Calculated properties

the gas-phase dissociation BMe2(OH2)⁺ → BMe(OH2)⁺ + CH3 was studied in ωB97M-V//ωB97X-D3(BJ) (remark: not checked against measurements), where its reaction energy for dissociation at 0 K equals 5.16 eV.
Within ωB97M-V//ωB97X-D3(BJ), the gas-phase dissociation HNO3⁺ (in loosely held pieces) → NO2 + OH⁺ (parent molecule: nitric acid) (remark: not checked against measurements) is found to have a reaction energy for dissociation at 0 K of 3.85 eV.